Computed values

Compound; Symmetry; System; Functional; Remark; Result
gas-phase reaction MoCl3 → MoCl2 + Cl; -; -; a collision-limit estimate on ωB97M(2)//PBE0-D3(BJ) with Lindemann falloff; not checked against measurements; log₁₀ k_ub (s⁻¹), upper bound at T = 300 °C and p(N2) = 100 Pa -21.5
cubic In2O3; -; pair made of molybdenum at the indium position and carbon at the oxygen position, charge +1, C1 symmetry, local vibrational mode: the only one, mainly a stretch of Mo-C; RPBE at r2SCAN's lattice; its lab check passed, but had no case like this; harmonic wavenumber 978 cm-1
gaseous CoCp(N2)⁻; -; doublet, anion of: (cyclopentadienyl)(dinitrogen)cobalt; ωB97X-D3(BJ); -; ZPE 2.436 eV
clean TiN(100); -; "MoO2Cl2 adsorbed on a full inhibitor layer of 1-hexyne (bound by BuCCH → C6H9* + ½ H2; 5.6 per nm²), less one molecule per cell,, 1.78 nm² slab cell, gas phase at 10 Pa"; transition-state theory on r2SCAN+rVV10; "not checked against measurements; it binds more strongly between the inhibitors; with estimated vibrations"; common logarithm of the fraction of sites occupied by the intact molecule at equilibrium at 400 °C, disregarding reactions -8.2
monoclinic HfO2; P2_1/c; pair made of interstitial nitrogen and fluorine at the oxygen position, charge-state-specific ground-state geometry; DD-r2SCAN; not checked against measurements; "Ω_rel at q = 0 7.1 Å³; strain derivative of the formation energy in charge state 0 under tensile biaxial strain in the (001) plane -8 meV/%; strain derivative of the defect formation energy under uniaxial tension along [100], charge state 0 -45 meV/%"
hydrogen interstitial near the heterointerface of an amorphous HfO2 film on amorphous SiO2; -; 2.3 Å inside a-SiO2 from interface 2, coordinated by 1 O (q = +1) or 1 Si (q = -1); DFT-HSE06; "one site in one model; a metastable level; includes a wider rearrangement of the stack; the H stays a proton, with its electrons on the stack's own atoms; not converged with the cell's size; this method missed its lab check; includes rebonding"; "vertical trap level E_T − E_V(a-HfO2) for charge 0 → -1 5.11 eV; Franck-Condon shift in the final state of the 0 → -1 charge transition 2.75 eV; mass-weighted displacement ΔQ between charge states 0 and -1 15.1 amu^½ Å"
gas-phase unimolecular decomposition of the CH2(SiCl3)2 cation to SiCl3CHSiCl3 + H⁺; -; parent molecule: bis(trichlorosilyl)methane; ωB97M-V//ωB97X-D3(BJ); not checked against measurements; energy of dissociation at 0 K 7.14 eV
SiMe3(NMe2) adsorbed on hydroxylated wurtzite ZnO(0001), with 5.6 bridging OH per nm²; -; not dissociated, surface concentration 0.92E14 cm-2; r2SCAN+rVV10; "not checked against measurements; the slab has an unscreened polarization field; a bond of the surface opens"; E_ads (negative for stable adsorption) -1.00 eV
a free-standing (001) film of 6 cation layers cut from polar orthorhombic (Pca21) ZrO2; -; polar axis c, with 2 × (O replaced by 2 F) on each face per 27 Å² cell, faces named by its polarization as cut; r2SCAN+rVV10; "not checked against measurements; the film left that phase as it relaxed, and what it became depends on the search"; "average Bader charge per cation in cation layer 1 from the P+ surface 2.78 e; average Bader charge per cation in cation layer 2 from the P+ surface 2.68 e; average Bader charge per cation in cation layer 3 from the P+ surface 2.67 e; average Bader charge per cation in cation layer 4 from the P+ surface 2.67 e; average Bader charge per cation in cation layer 5 from the P+ surface 2.68 e; average Bader charge per cation in cation layer 6 from the P+ surface 2.78 e"
the fourth intermediate in the aqueous cleavage of the Ti-O bond of Ti(OH)3-OTi(OH)3 (a cluster model of TiO2) by HO2⁻ (keeping its O-O bond); -; "3 further explicit waters, etchant at 1 mol/L, a path on which the metal first binds the new group; at this point: with the bond whole and a new group other than water on the metal"; ωB97M-V/SMD//B3LYP-D4; -; "Wiberg bond order (WBO) of the titanium–oxygen bond to the leaving group 0.36; IAO partial charge of the central Ti 1.45 e; q_IAO(leaving O) -0.80 e"
gas-phase ion-pair process e⁻ + Mo(PF3)5 → Mo(PF3)4⁺ + PF3⁻ + e⁻; -; -; ωB97M-V//ωB97X-D3(BJ); not checked against measurements; thermodynamic threshold energy at 0 K 10.06 eV
rutile TiO2 with 2 Ti replaced by Al and 2 O by F in a supercell of 8 formula units; -; most stable of the configurations tested, unstressed, monoclinic Cm, axes as in ideal rutile with a ≤ b; r2SCAN+rVV10; "not checked against measurements; undoped rutile TiO2 comes out much too soft; includes local shifts around the defects"; "mean polar off-centring of titanium along the a axis 0.006 Å; mean Ti polar displacement ⟨u_b⟩ 0.006 Å; average polar shift of Ti in the c direction 0.040 Å; ionic dipole moment per unit volume from formal charges 5.4 μC/cm2"
pristine W(110); -; "trimethylaluminium adsorbed on a full inhibitor layer of bis(dimethylamino)dimethylsilane (bound by SiMe2(NMe2)2 → SiC4H12N* + C2H6N*; 1.3 per nm²), less one molecule per cell,, 1.48 nm² slab cell, gas phase at 10 Pa"; transition-state theory on r2SCAN+rVV10; "not checked against measurements; with estimated vibrations"; common logarithm of the fraction of sites occupied by the intact molecule at equilibrium at 250 °C, disregarding reactions 0.0
aqueous Si-O scission with the HF/H3O⁺ pair as the etchant (Si(OH)3-OSi(OH)3 cluster for SiO2); -; 3 extra explicit H2O, [preassociated etchant] = 1 M, associative mechanism; LC-ωPBE-D3(BJ)/SMD//B3LYP-D4; this method missed its lab check; "Gibbs energy of activation at 25 °C taken as the largest increase from the reactants or any preceding minimum 63.3 kJ mol⁻¹; log10 of the per-bond transition state theory rate in s⁻¹ at 25 °C with 1 M preformed etchant complex 1.7"
clean Si(111)-2×2 with adatoms; -; band of the umbrella of SnH3 bonded to Si (one mode per cell) at the reacting site after the step SnH4(g) → SnH3* + H* (at an adatom and the nearest rest atom (bare Si and bare Si)), in-plane cell area of 1.5 nm²; DFT-PBEsol; "not checked against measurements; the product may have lower forms; rough, from few k-points"; IR band intensity per simulation cell (sum over both field directions parallel to the surface) 0.4 km/mol
reaction 5 Al(C2H5)3(g) + TiBr4(g) → TiAl(s) + 4 Al(C2H5)2Br(g) + 7/2 C2H4(g) + 7/2 C2H6(g); -; -; optB88-vdW//rev-vdW-DF2; this method missed its lab check, putting depositions too far uphill; "reaction energy (electronic) -0.05 eV; Gibbs reaction energy at 200 °C, all gases at 1 bar each -3.16 eV; Gibbs reaction energy at 300 °C, all gases at 1 bar each -3.78 eV; Gibbs reaction energy at 400 °C, all gases at 1 bar each -4.37 eV"
β-Si3N4; P63/m; interstitial Fe, charge +1, spin 3/2, about S6 symmetry, nucleus: N with 3 Si at 1.75 to 1.76 Å, 2.44 Å from the atom with the most spin, mean of 6 alike; r2SCAN on HSE06 geometries; in a test radical the isotropic part was over 25% off the all-electron value; "a_iso(¹⁴N) 2.75 MHz; dipolar hyperfine coupling T of ¹⁴N (A∥ = A_iso + 2T) 0.68 MHz"
pseudomorphically strained Nb thin film on an adsorbate-free TiN(100) substrate; -; -; r2SCAN+rVV10; this method missed its lab check on wetting; "incremental formation energy per atom of layer 1 vs. unstrained bulk metal (negative values indicate wetting) 0.70 eV; ΔE per atom for adding monolayer 2 from unstrained bulk metal 0.20 eV; ΔE per atom for adding monolayer 3 from unstrained bulk metal 0.22 eV; first-monolayer wetting energy per unit area relative to the bulk metal (negative = wetting) 1.25 J m⁻²; E_b(1 ML) = (E_slab + N E_atom − E_ML/slab)/N 6.06 eV"
(O2)_i in amorphous In–Ga–Zn–O (In:Ga:Zn = 1:2:1); -; site bordering a void, geometry at charge 0: spin-triplet O2, both O atoms without metal bonds; DFT-r2SCAN; "a learned potential made the glass; not checked against measurements, and a related check on crystals missed; one site in one model; in a larger cell the conduction band may take its electrons"; effective Hubbard correlation energy U of the defect 0.52 eV
gas-phase diatomic MoO dissociating to Mo + O; -; -; PBE0-D3(BJ)//ωB97X-D3(BJ); not checked against measurements; bond dissociation energy (BDE) at 0 K 5.04 eV
sublimation 1/2 Al2(C7H10F6NO2)2(Me)4(s) → AlC9F6H16NO2(g) (C7H10F6NO2 has SMILES COCCNCC([O-])(C(F)(F)F)C(F)(F)F); -; molecular solid in P21/c, primitive cell of 2 formula units, assumed to pack like the corresponding indium compound; rev-vdW-DF2; this method missed its lab check on differences between like compounds; zero-point energy change on sublimation -7.6 kJ mol⁻¹
process MoBr4(g) + e⁻ → MoBr3(g) + Br⁺(g) + 2e⁻; -; -; ωB97M-V//ωB97X-D3(BJ); not checked against measurements; thermodynamic threshold energy at 0 K 14.36 eV
[Mn(OH)(H2O)5]⁺ cation in water; -; high-spin octahedral, S = 5/2; B3LYP-D4/C-PCM with no outer waters; -; "Mn–O(hydroxo) bond length 2.012 Å; length of the shortest Mn–OH₂ bond 2.268 Å; longest Mn–OH2 bond length 2.275 Å"
MoSi2; I4/mmm; Pt migration by the vacancy mechanism, on Si's site, paired with a vacancy of Si, rich limits set by the pure elements or spontaneous vacancies, ignoring other compounds; DFT-r2SCAN; "this method missed its lab check; may not be converged with the cell's size; an upper bound; diffusion in real samples may be far faster"; "Q with thermal equilibrium vacancies (Mo-rich limit) 2.34 eV; Q with thermal equilibrium vacancies (Si-rich limit) 3.05 eV"